{"compound": "BaNiO3", "space_group": "P63mc, hexagonal", "system": "Cd substituting for Ni, 1-in-6 replacement", "method": "r2SCAN", "net spin magnetisation per cell [μB]": 2, "maximum site-projected spin moment [μB]": 0.280}
{"compound": "In2SSeTe", "space_group": "Cm, monoclinic", "system": "freestanding sheet, layer number N = 1", "method": "rev-vdW-DF2", "density of states within about 0.2 eV of the Fermi energy [states/eV per atom]": 0.135}
{"compound": "Hf2SSe3", "system": "neutral Hf vacancy (site 3 of 3) in a sheet, 36 atoms/cell", "method": "HSE06", "calculated largest energy gap near the Fermi level [eV]": 0.763, "net spin magnetisation per cell [μB]": 4, "maximum site-projected spin moment [μB]": 0.482}
{"compound": "MgZn2SSe2", "space_group": "Cm, monoclinic", "method": "r2SCAN+D4", "calculated largest energy gap near the Fermi level [eV]": 2.438, "calculated gap between the highest occupied and lowest unoccupied levels [eV]": 2.438}